Calculated properties

AlBN₂ (space group P3m1) (P = 2 GPa) was studied in LDA (remark: without LO-TO splitting), where its maximum zone-center phonon frequency (no LO-TO splitting) equals 1043 1/cm.

AlGaNP (space group Pmm2) (+0.75% axial strain in the [100] direction) was studied in PET-OMAD-S (machine-learned potential), where its volume per atom equals 15.1 Å3/atom.

Zr₃TeSe₃S₂ (space group R3) was studied in PBEsol, where its mass density equals 5.133 g/cm3, its average nearest-neighbour interatomic distance equals 2.624 angstrom, its a-axis lattice constant equals 6.450 angstrom, its lattice parameter c equals 18.92 angstrom and its average Zr-site bond length (6 nearest neighbors) equals 2.670 angstrom.

Li2TaSbO6 (space group R3) was studied in PBE (remark: without LO-TO splitting), where its maximum zone-center phonon frequency (no LO-TO splitting) equals 814 1/cm.

AlGa₃N₃P (space group P3m1) ((0001)-plane biaxial strain: -0.75%) was studied in PET-MAD-S 1.6 (machine-learned potential), where its volume per atom equals 13.0 Å3/atom.

Within GLLB-SC, B₆N₅P (space group Cm) ((001)-plane biaxial strain: +2.4%) is found to have a computed electronic band gap of 3.00 eV.

NbFeS₄ (space group P-6m2) was studied in PBE+D3(BJ), where its formation enthalpy equals -0.77 eV/atom.

Within PBEsol, PbSnBa₂O₆ (space group P4/mmm) (P = 8 GPa) is found to have a density of states N(E) averaged over approximately EF ± 0.2 eV of 0.017 states/eV per atom.